{"compound": "N2O* → NO* + N* step on the (0001) facet of Ru precovered with 1.3 DMPD per nm²", "system": "1.59 nm² cell, dmpd: 2,4-dimethylpentadienyl", "method": "r²SCAN+rVV10//rev-vdW-DF2", "remark": "the same calculation in rev-vdW-DF2 missed its lab check on clean surfaces' barriers; the clean surface's value is doubtful; the clean surface's cell may differ in width", "transition-state destabilisation relative to the clean surface, both energies referenced to the gas (positive = less stable) [eV]": -0.09}
{"compound": "reaction MoCp(CO)2* → Mo(CO)2* + (Cp)* on Mo(110) precovered with 11.4 O per nm²", "system": "1.75 nm² surface supercell", "method": "optB88-vdW//rev-vdW-DF2", "remark": "the same calculation in rev-vdW-DF2 missed its lab check on clean surfaces' barriers; the layer has a lower arrangement that the search missed; the barrier may be far too high, as the path may not begin at the reactant's lowest pose; the surface itself rearranges; the layer rearranges into a higher form than its reference, and a lower one may exist; the saddle is mainly another motion than the bond's breaking; the clean surface's cell may differ in width", "transition-state destabilisation relative to the clean surface, both energies referenced to the gas (positive = less stable) [eV]": 2.76}
{"compound": "the reaction CH3CH(CH3)OH* → CH3CH(CH3)O* + H* on Ir(111) precovered with 1.9 (EtCp) per nm²", "system": "1.61 nm² cell", "method": "RPBE//rev-vdW-DF2", "remark": "it binds differently on the clean surface; the clean surface's cell may differ in width", "transition-state destabilisation relative to the clean surface, both energies referenced to the gas (positive = less stable) [eV]": 0.02}
{"compound": "the reaction Rh(C2H4)2(acac)* → Rh(CH3C(O)CHC(CH2)O)(C2H4)2* + H* on Rh(211) precovered with 1.7 acac per nm²", "system": "1.78 nm² cell, acac: acetylacetonate", "method": "optB88-vdW//rev-vdW-DF2", "remark": "the same calculation in rev-vdW-DF2 missed its lab check on clean surfaces' barriers; it binds differently on the clean surface", "transition-state destabilisation relative to the clean surface, both energies referenced to the gas (positive = less stable) [eV]": 1.55}
{"compound": "H2* → 2 H* on silicon-terminated NiSi2(111) precovered with 13.0 silicon atoms per square nanometre", "system": "1.15 nm² surface supercell", "method": "RPBE//rev-vdW-DF2", "remark": "the surface itself rearranges; it binds differently on the clean surface", "transition-state destabilisation relative to the clean surface, both energies referenced to the gas (positive = less stable) [eV]": -0.15}
{"compound": "elementary step SiHCl3(ads) → SiHCl2(ads) + Cl(ads) on CsCl-structured RuSi(110) terminated by both Ru and Si, at a trimethylenemethane precoverage of 2.1 nm⁻²", "system": "0.97 nm² cell, tmm: trimethylenemethane", "method": "r²SCAN+rVV10//rev-vdW-DF2", "remark": "the same calculation in rev-vdW-DF2 missed its lab check on clean surfaces' barriers; the clean surface's value is doubtful", "transition-state destabilisation relative to the clean surface, both energies referenced to the gas (positive = less stable) [eV]": -0.02}
{"compound": "SiHCl3* → SiCl3* + H* elementary reaction on Si-terminated PtSi ((011) facet, axes b < a < c) with an Si precoverage of 15.8 per nm²", "system": "1.58 nm² surface supercell", "method": "optB88-vdW//rev-vdW-DF2", "remark": "the same calculation in rev-vdW-DF2 missed its lab check on clean surfaces' barriers; the saddle has no imaginary mode on a rigid slab; the search may have missed a lower arrangement of the layer; the clean surface was searched harder than the layer; it binds differently on the clean surface", "transition-state destabilisation relative to the clean surface, both energies referenced to the gas (positive = less stable) [eV]": 0.29}
{"compound": "reaction HI* → H* + I* on Ni-terminated δ-Ni2Si(100) (axes b < a < c) precovered with 6.7 I per nm²", "system": "1.05 nm² surface supercell", "method": "RPBE//rev-vdW-DF2", "remark": "the barrier may be too high, as the path starts above the reactants' lowest state; the saddle is mainly another motion than the bond's breaking; the clean surface's value is doubtful", "transition-state destabilisation relative to the clean surface, both energies referenced to the gas (positive = less stable) [eV]": 0.82}
{"compound": "surface reaction Al(CH3)3(a) → Al(CH3)2(a) + CH3(a) on Al-terminated RuAl(100) with F preadsorbed at 13.0 atoms nm⁻²", "system": "1.07 nm² surface supercell", "method": "r²SCAN+rVV10//rev-vdW-DF2", "remark": "the same calculation in rev-vdW-DF2 missed its lab check on clean surfaces' barriers; the surface itself rearranges; the layer rearranges into a higher form than its reference, and a lower one may exist; an earlier saddle may be higher; it binds differently on the clean surface", "transition-state destabilisation relative to the clean surface, both energies referenced to the gas (positive = less stable) [eV]": -0.56}
{"compound": "Si3H8* → SiH3SiHSiH3* + H* elementary reaction on Si-terminated IrSi ((011) facet, axes b < a < c) with an Si precoverage of 7.6 per nm²", "system": "1.57 nm² surface supercell", "method": "optB88-vdW//rev-vdW-DF2", "remark": "the same calculation in rev-vdW-DF2 missed its lab check on clean surfaces' barriers; it binds differently on the clean surface; the clean surface's value is doubtful", "transition-state destabilisation relative to the clean surface, both energies referenced to the gas (positive = less stable) [eV]": 0.12}
{"compound": "reaction Cu(P(CH3)3)(acac)* → Cu(acac)* + P(CH3)3* on Al-terminated θ-CuAl2(001) precovered with 1.6 acac per nm²", "system": "1.83 nm² cell, acac: acetylacetonate", "method": "RPBE//rev-vdW-DF2", "remark": "the saddle has no imaginary mode on a rigid slab; the surface itself rearranges; the clean surface's value is doubtful", "transition-state destabilisation relative to the clean surface, both energies referenced to the gas (positive = less stable) [eV]": 0.95}
{"compound": "dissociation of adsorbed SiH2I2 into adsorbed SiH2I and I on Co/Si-terminated CoSi(100) with 8.5 preadsorbed Cl atoms per nm²", "system": "1.17 nm² surface supercell", "method": "RPBE//rev-vdW-DF2", "remark": "the saddle has no imaginary mode on a rigid slab; the surface itself rearranges; the layer rearranges into a higher form than its reference, and a lower one may exist; the barrier may be too low, as DFT didn't follow the whole path; it binds differently on the clean surface", "transition-state destabilisation relative to the clean surface, both energies referenced to the gas (positive = less stable) [eV]": 5.12}